{"compound": "CFO* → CF* + O* on Pt(111)", "method": "optB88-vdW//rev-vdW-DF2", "remark": "the same calculation in rev-vdW-DF2 missed its lab check", "intrinsic activation energy of the surface step, from the adsorbed reactant [eV]": 2.37}
{"compound": "reaction Rh(hfac)(CO)2* → Rh(hfac)(CO)* + CO* on Rh(211) precovered with 5.6 NH per nm²", "system": "1.78 nm² cell, hfac: hexafluoroacetylacetonate", "method": "r2SCAN+rVV10//rev-vdW-DF2", "remark": "the same calculation in rev-vdW-DF2 missed its lab check on clean surfaces' barriers; the slab's lower magnetic state isn't used", "intrinsic activation energy of the surface step, from the adsorbed reactant [eV]": 0.27, "transition-state energy relative to the gas-phase reactant [eV]": -3.07}